Calculated properties

At the PBEsol (partly with r2SCAN force constants) + T-matrix and Boltzmann transport level, Mn(Ge) in diamond-cubic Ge (neutral defect with 3 unpaired electrons, concentration 1 × 10²⁰ cm⁻³, T = 300 K, RTA) (remark: the same calculation in r2SCAN missed its lab check; leaves out scattering by the defect's spin or reorientation; from a small supercell, whose images affect the defect strongly; the host's gap nearly or wholly closes in this functional) shows a vibrational frequency below which modes carry 50% of the phonon heat flux of 0.95 THz and a mean free path below which phonons carry 50% of the heat of 270 nm.

At the r2SCAN on HSE06 geometries level, Rh on Hf's site in HfZrO4 (Pc) (polar orthorhombic phase, Hf and Zr in alternate (001) planes, charge 0, spin 1/2, about C1 symmetry, nucleus: Hf with 7 O at 2.02 to 2.35 Å, 3.44 Å from the atom with the most spin) (remark: hardly checked against measurements for such a metal; the isotropic part lacks core polarization) shows a ¹⁷⁷Hf isotropic hyperfine parameter a_iso of 2.49 MHz and an axial part (A∥ − A_iso)/2 of the ¹⁷⁷Hf hyperfine tensor of 0.55 MHz.

According to binary-encounter-Bethe (BEB) theory on G0W0 levels//ωB97X-D3(BJ), gaseous Cr(PF3)2 (name: bis(trifluorophosphine)chromium) (remark: not checked against measurements) has a Maxwellian EII rate coefficient at kT_e = 2 eV of 9e-16 m³/s, a Maxwellian EII rate coefficient at kT_e = 3 eV of 4.5e-15 m³/s, a Maxwellian EII rate coefficient at kT_e = 5 eV of 2.2e-14 m³/s and a Maxwellian EII rate coefficient at kT_e = 10 eV of 1e-13 m³/s.

At the optB88-vdW on rev-vdW-DF2 geometries level, an ordered monolayer of the aminosilane C11H19NSi (O-H* + R-SiMe2(NMe2) → O-SiMe2R* + HNMe2, R = benzyl) on α-quartz SiO2(0001) with 9.7 geminal silanols per nm² (2.44 molecules per nm², 2 per cell) (remark: this kind of calculation missed its lab check; such changes were mostly too negative) shows a WF shift vs. uncoated substrate (flat-band vacuum-level step) of -0.72 eV.

According to HSE, Be on Ga's site next to Mn on Ga's site in wurtzite GaN (P63mc) (charge +1, spin 1, about Cs symmetry, nucleus: Ga with 4 N at 1.93 to 2.01 Å, 3.2 Å from the atom with the most spin, mean of 2 alike) (remark: the isotropic part lacks core polarization) has a gallium-69 contact hyperfine constant of 22.0 MHz and a ⁶⁹Ga anisotropic hyperfine parameter b (A∥ = a + 2b) of 1.87 MHz.

According to r²SCAN, an Y(Hf)-S(O) pair in monoclinic HfO2 (P2_1/c, monoclinic) (q = -1, 3-fold coordinated O site, host O–Hf bond lengths 2.04–2.14 Å) has a Bader charge on a single O atom at 2.2 Å from the defect centre of -1.36 e, an O Bader charge averaged over 2 atoms located 2.3 Å from the center of the defect of -1.33 e, a Bader charge on a single O atom at 2.7 Å from the defect centre of -1.32 e, a Bader charge on a single Hf atom at 2.7 Å from the defect centre of 2.54 e, a Bader charge on a single Hf atom at 2.8 Å from the defect centre of 2.54 e and a Bader charge on a single O atom at 3.0 Å from the defect centre of -1.29 e.

According to PBEsol on HSE06 geometries, a F(i)-F(O) pair in m-ZrO2 (charge +1, spin 1/2, on the O site with 3 Zr at a mean 2.09 Å, about C1 symmetry, nucleus: Zr with 6 O at 2.05 to 2.29 Å and 2 F at 2.25 to 2.30 Å, 2.29 Å from the atom with the most spin) (remark: the isotropic part is numerically unsure by about 3 MHz; the isotropic part lacks core polarization) has an isotropic ⁹¹Zr HFCC of 6.02 MHz.

At the harmonic transition-state theory on rev-vdW-DF2 level, the reaction Co(acac)2* → Co(acac)* + acac* on Al/Co-terminated CoAl(110) (acac: acetylacetonate) (remark: this method missed its lab check on barriers) shows a log10 of the probability of reaction per surface impingement from the gas at 300 °C of 0.0.

According to HSE06-D3(BJ)//r2SCAN+rVV10, the ligand transfer O* + WOF4 → O-WOF3* + F*, which hands F to a top Zn atom (originally bonded to 3 O) on clean w-ZnO(10-10) (1.34 nm² surface cell) (remark: not checked against measurements; a higher saddle may lie on the way) has a ΔE‡ relative to the adsorbed state of 0.56 eV, an E_TS − E_separated reactants of -1.97 eV and a backward reaction barrier of 0.17 eV.

At the HSE06-D3(BJ)//r2SCAN+rVV10 level, the etch step (*C)3Si• + IF5(g) → (*C)3SiF + IF4(g) (the dangling bond taking F from IF5) on (0001)-oriented 4H-SiC in which every outermost silicon atom carries one hydrogen atom (0.98 nm² surface cell) (remark: on the hexagonally stacked one of this polytype's two terraces) shows a calculated thin-slab energy gap before the reaction step, taking surface states into account of 2.21 eV, a position of the slab's highest filled level prior to reaction, with the vacuum level set to zero of -5.63 eV, a lowest unoccupied level of the slab relative to the vacuum level before reaction of -3.42 eV, a calculated thin-slab band gap including surface states after the reaction step and removal of any gaseous product of 3.42 eV, a slab HOMO energy vs. vacuum after reaction, with any gas-phase product removed of -6.71 eV and an E_LUMO of the reacted slab (E_vac = 0, any gas product removed) of -3.29 eV.

According to RPBE//rev-vdW-DF2, c-CCH2CHCHCH on HfN(100) with mixed Hf/N termination (remark: the same calculation in rev-vdW-DF2 missed its lab check) has a formation energy referenced to gas-phase CH4 and H2 of 6.88 eV.

According to RPBE-D3(0) on r2SCAN+rVV10 geometries, one H guest atom on suspended monolayer graphene with a V_2 vacancy in which the 4 rim carbons are replaced by O (atom at the site where it lands) has a total magnetic moment μ_tot (spin contribution) of 0.00 μB.